Simulation summary

compound	symmetry	system	functional	remark	result
InGaZnO4 (R3m) with P on 11.1% of the Ga sites (1.4×10²¹ cm⁻³)	-	crystal with Ga and Zn in separate layers, periodic array of neutral dopants, at the undoped r2SCAN lattice, site symmetry m, no spin-orbit coupling	HSE06 on r2SCAN geometries	not checked against measurements	theoretical host bandgap before doping 2.995 eV
S on O's site near the interface of amorphous HfO2 on monolayer MoS2	-	1.4 Å into the amorphous HfO2 from interface 2, at a site bonded to 3 Hf	r2SCAN+rVV10	one site in one model; a nearby site is lower; a lower state of another sort isn't counted; includes a wider rearrangement of the stack; its depth differs with its charge; the same calculation in HSE06 missed its lab check	effective correlation energy U for defect charge q = +3 -0.83 eV
ordered Hf₀.₅Zr₀.₅O₂	Pc, no. 7	scandium-strontium pair (Sc_{Hf}–Sr_{Hf}), polar orthorhombic phase, Hf and Zr in alternate (001) planes, charge 0, spin 1/2, about C1 symmetry, nucleus: Zr with 7 O at 2.02 to 2.32 Å, 2.12 Å from the atom with the most spin	DFT-HSE06	a lower, rearranged state exists; the isotropic part lacks core polarization	axial hyperfine parameter b of ⁹¹Zr (defined by A∥ = a + 2b) 0.89 MHz
Ge-I	-	carbon–vacancy pair (C_{Ge}–V_{Ge}), lowest-energy structure taken separately for each charge	DFT-HSE06	the spin is unsure	ε(-1/-2) − E_VBM at ΔV/V = -1.5% (hydrostatic) 0.456 eV; ε(-1/-2) − E_VBM at ΔV/V = +1.5% (hydrostatic) 0.468 eV; charge transition level ε(-1/-2) relative to the VBM at -2% biaxial strain in the (001) plane, most favorable defect orientation 0.246 eV; charge transition level ε(-1/-2) relative to the VBM at +2% biaxial strain in the (001) plane, most favorable defect orientation 0.236 eV; (-1/-2) charge transition level above the VBM at -1% strain under uniaxial stress along [110], most favorable defect orientation 0.349 eV; (-1/-2) charge transition level above the VBM at +1% strain under uniaxial stress along [110], most favorable defect orientation 0.422 eV
substrate-free film of 8 cation planes cut parallel to (100) from a halite-type GaN crystal (Fm-3m)	-	3 adsorbed H₂O per face in a 2×2 cell (36 Å²)	one-shot HSE06 on r2SCAN+rVV10 orbitals and geometries	not checked against measurements; it may have no barrier to the lower form; only metastable	0 K formation energy E_form relative to wurtzite bulk (P63mc) and H₂O(g) 831.2 meV per cation
4H-CSi	-	oxygen-titanium pair (O_{C}–Ti_{Si}), 4H polytype, 0 charge state, C site with 4 Si neighbors at 1.88–1.90 Å and Si site with 4 C neighbors at 1.88–1.89 Å	DFT-r2SCAN	the ground state's spin is unsure	avg. Bader charge (2 Si sites, 3.5 Å from defect center) 2.73 e; avg. Bader charge (2 C sites, 3.7 Å from defect center) -2.75 e; Si Bader charge (one atom, 3.7 Å from the defect center) 2.73 e
HCOOH* → COOH* + H* on Mo(110) precovered with 1.7 C₆H₆/nm²	-	simulation cell of 1.75 nm² in the surface plane	harmonic transition-state theory on optB88-vdW//rev-vdW-DF2	the same calculation in rev-vdW-DF2 missed its lab check on clean surfaces' barriers; the barrier may be too high, as the path starts above the reactants' lowest state	log10(k_f/s⁻¹) at 200 °C 10.3; log10(k_f/s⁻¹) at 300 °C 10.9; log10(k_f/s⁻¹) at 400 °C 11.3; log10 of the reverse rate constant in s⁻¹ at 300 °C, per site at unit coverages 5.4
initially bare Au(100), after adsorbing 3.0 I per nm²	-	reaction 1/2 I2(g) → I(surface), 1.34 nm² cell	rev-vdW-DF2//r2SCAN+rVV10	r2SCAN+rVV10 missed its lab check	average reaction energy from zero to this coverage -1.29 eV; mean energy change of the reaction on going from 0.7 nm⁻² to this coverage -1.29 eV